First-principles data

Crystal, Symmetry, Method, b-axis electron effective mass [m_0], Electron effective mass m_e* along the c direction [m_0], Electron effective mass along a [m_0]
orthorhombic Pb1 Se4 Tm2, #62, r²SCAN+rVV10, 1.1, 1.6, 1.8